pristine (1-102) facet of α-phase Al2O3, surface Al atom (bonded to 5 O, and to Cl of the adsorbate; 0.2 Å below the adsorbate-free surface's top heavy atom; one of 2 alike) beside intact adsorbed HfCl4, surface coverage 0.82 nm⁻² | r2SCAN ΔSCF on r2SCAN+rVV10 geometries (remark: its lab check passed, but had no case like this) | core-level Al 2p3/2 binding-energy shift (relative to the substrate's own line) 0.06 eV | initial-state part of the Al 2p3/2 shift (relative to the substrate's own line) 0.01 eV | final-state (screening) part of the Al 2p3/2 shift (relative to the substrate's own line) 0.05 eV